- Zr2TiS4Se2 (No. 8): HSE06+D3 mean interatomic distance between zirconium and its 6 nearest neighbouring atoms 2.596 Å
- Ba2Zr3O8 (C2/m): DFT (r2SCAN) mean interatomic distance between zirconium and its 6 nearest neighbouring atoms 2.124 Å
- ZrVMoGe2 (No. 26): DFT (r2SCAN) mean interatomic distance between zirconium and its 6 nearest neighbouring atoms 2.744 Å